Computed values

formula & space group & case & functional & remark & energy relative to the P4mm phase [meV per atom] \\
\hline
cubic BaTiO$_{3}$ & Pm$\bar{3}$m, cubic & started as Pmmm & DFT (PBE) & - & 11.62 \\
cubic PbTiO$_{3}$ & Pm$\bar{3}$m, cubic & started as Pmmm & DFT (PBE) & doubtful: it includes the strain energy of another functional's geometry & 35.63 \\
2H-CuInO$_{2}$ & - & - & DFT-LDA & doubtful: it includes the strain energy of another functional's geometry & -424.2 \\
cubic perovskite KNbO$_{3}$ & - & - & MS2 & - & 4.60 \\
SrTiO$_{3}$ & R3m, rhombohedral & - & PBE+SOC & - & -0.38 \\
AgBiO$_{2}$ & C2/m, monoclinic & - & DFT-LDA & - & -149.9 \\